Crystal, Symmetry, Case, Theory, Result
AgCdGaTe3, "Cm, #8", -, r2SCAN+rVV10, electric field gradient (EFG) Vzz at silver nuclei 2.89 ×10²¹ V/m²; Ag-site field-gradient asymmetry parameter 0.13; electric field gradient (EFG) Vzz at cadmium nuclei -2.28 ×10²¹ V/m²; Cd-site field-gradient asymmetry parameter 0.49; electric field gradient (EFG) Vzz at gallium nuclei -4.38 ×10²¹ V/m²; Ga-site field-gradient asymmetry parameter 0.35
RbAlThSe4, P21/m, -, r2SCAN+rVV10, formation enthalpy -1.62 eV per atom
AcZnTaO5, "C2/c, #15", -, DFT-r2SCAN, atomic volume 14.0 A^3/atom
LaNi2Ge, Pmma, -, DFT-r2SCAN, N(EF) 0.80 per eV per atom
La3Ga5SiO14 (langasite), "P3, #143", -, DFT-r2SCAN, gallium 4p occupation number per atom 0.7; occupied Ga 4p band center relative to the valence band maximum -3.01 eV; silicon 3p occupation number per atom 0.9; occupied Si 3p band center relative to the valence band maximum -4.12 eV; oxygen 2p occupation number per atom 4.9; occupied O 2p band center relative to the valence band maximum -1.97 eV
C4H9NO3, "P212121, #19", -, r2SCAN+rVV10, nitrogen 2p occupation number per atom 3.9; occupied N 2p band center relative to the valence band maximum -6.92 eV
Hf2ZrIrCu2Al3, Amm2, 193Ir Mössbauer spectrum, DFT-r2SCAN, Ir Mössbauer isomer shift with respect to iridium metal 1.39 mm/s
LaPr2SmO4Se3, "Amm2, #38", -, DFT-r2SCAN, average electron effective mass 0.31 mₑ
SrSb2F12, P-1, -, r2SCAN+rVV10, pressure coefficient of the band gap dE_g/dP -7.1 meV/GPa; calculated ∂Eg/∂(ln V) 0.20 eV; calculated hydrostatic deformation potential of the lowest direct gap (dE/d ln V) 0.33 eV; incompressibility K 27.9 GPa
Mg4IrBi, "C2/c, #15", 193Ir Mössbauer parameters, DFT-r2SCAN, Ir Mössbauer isomer shift with respect to iridium metal 0.38 mm/s
ErFeC2, "Amm2, #38", -, DFT-r2SCAN, shortest C–C distance 1.42 Å; shortest Fe–C distance 1.92 Å; shortest Er–C distance 2.57 Å
Ba4Ru2WO12, "R3m, #160", -, DFT-r2SCAN, bulk/shear modulus ratio 1.89; longitudinal elastic wave velocity (vl) 5.23 km s⁻¹; transverse sound velocity 2.91 km s⁻¹; Debye velocity 3.25 km s⁻¹; TD 403 K; amorphous limit of the lattice thermal conductivity 1.1 W m-1 K-1
YCo6Zn6, "Immm, #71", -, DFT-r2SCAN, average Y Bader charge 1.70 e; average Co Bader charge -0.26 e; average Zn Bader charge -0.02 e
BaTi2O5, C2, -, DFT-r2SCAN, effective electron mass in the b direction 0.74 mₑ; effective electron mass along a* 1.3 mₑ; electron effective mass along c 3.5 mₑ
Pd8Bi2S, "Immm, #71", -, DFT-r2SCAN, palladium 4d occupation number per atom 9.3; occupied Pd 4d band centre relative to EF -2.78 eV; bismuth 6s occupation number per atom 1.7; occupied Bi 6s band centre relative to EF -11.33 eV; bismuth 6p occupation number per atom 3.1; occupied Bi 6p band centre relative to EF -4.18 eV
NaMnNpBr6, P-31c, -, r2SCAN+U, mean Bader atomic volume of sodium 10.4 Å3; mean Bader atomic volume of manganese 12.4 Å3; mean Bader atomic volume of neptunium 22.4 Å3; mean Bader atomic volume of bromine 40.3 Å3
InSnAsSe, "P3m1, #156", -, r2SCAN+rVV10, hull distance 67 meV per atom; E_coh 3.32 eV per atom; mass density 5.52 g cm⁻³; formation enthalpy with spin-orbit coupling -0.351 eV per atom
Cs2GeBr5F, I4mm, -, r2SCAN+rVV10, calculated minimum vertical gap between the valence and conduction bands 1.55 eV
Sc2ZrIr3, "P4/mmm, #123", -, DFT-r2SCAN, magnitude of CQ(Zr) 8.42 MHz; highest Zr NQR frequency 2.53 MHz
NbGaAl, Cmcm, -, DFT-r2SCAN, "ε″ (interband, 0.5 eV) 34; ε″ (interband, 0.75 eV) 27; ε″ (interband, 1 eV) 22; ε″ (interband, 1.25 eV) 17; ε″ (interband, 1.5 eV) 18; ε″ (interband, 2 eV) 16"
BaMnO2Se, "Cmcm, #63", -, DFT-r2SCAN, electric field gradient (EFG) Vzz at barium nuclei -9.94 ×10²¹ V/m²; Ba-site field-gradient asymmetry parameter 0.08; magnitude of CQ(Ba) 56.7 MHz; highest Ba NQR frequency 28.4 MHz; electric field gradient (EFG) Vzz at manganese nuclei 10.8 ×10²¹ V/m²; Mn-site field-gradient asymmetry parameter 0.04
HfZr2Ni4Bi2Sb2, I-42m, -, DFT-r2SCAN, r²SCAN energy gap without spin-orbit interaction 0.50 eV
C11H12ClNO3, "P-1, #2", -, r2SCAN+rVV10, average C Bader charge 0.12 e; average H Bader charge 0.06 e; average O Bader charge -0.71 e; average N Bader charge 0.35 e; average Cl Bader charge -0.33 e
RbNaTiBr6, "P312, #149", -, r2SCAN+rVV10, mean Bader atomic volume of rubidium 29.3 Å3; mean Bader atomic volume of sodium 9.4 Å3; mean Bader atomic volume of titanium 9.2 Å3; mean Bader atomic volume of bromine 41.3 Å3